Compound & Symmetry & Functional & Result \\
\hline
tetragonal ThGeO4 & I41/amd & the study of doping limits (r²SCAN, against HSE06's band edges) & p-type doping limit relative to the valence band maximum 1.20 eV \\
(10-12) hexagonal Ti2Hf3Ge3 surface & P63/mcm & DFT-PBEsol & E_surf 2.23 J m-2 \\
tetragonal Hg7Ag2Cs3 & I4/mmm & r²SCAN+rVV10 & net spin moment 0.00 μ_B/atom \\
Co4Pd3 & I4/mmm & revTPSS & net spin moment 1.15 μ_B/atom \\